At the harmonic transition-state theory on RPBE//rev-vdW-DF2 level, CH3NC(CH3)(O)NCH3(ads) → CH3NC(CH3)O(ads) + CH3N(ads) on Ru(10-15) shows a log₁₀ of the forward rate constant kf (s⁻¹) at 200 °C of 13.0, a log₁₀ of the forward rate constant kf (s⁻¹) at 300 °C of 13.1, a log₁₀ of the forward rate constant kf (s⁻¹) at 400 °C of 13.1 and a log10 of the reverse reaction rate per site in s⁻¹ at unit coverages and 300 °C of -10.9.